Calculated properties

formula & space group & case & method & rms displacement u$_{rms}$ of atoms from their lattice sites [Å] & ε$_{max}$, largest principal strain against the volume-matched perfect crystal, in any cell, ±2 pp [%] \\
\hline
cubic Mo & Im$\bar{3}$m & randomly distributed substitutional Rh on Mo sites, c = 12.0/100 per lattice site & PBEsol & 0.08 & 0.2 \\